Formula; Space group; Functional; Result
monoclinic Au2Pd2Ti; #11; r²SCAN; "permittivity at 633 nm (ε1) 9.3; permittivity at 633 nm (ε2) 26"
rhombohedral CsF6K2Pu; #146; r²SCAN+U; "energy above hull 49 meV/atom; density 4.24 g/cm³"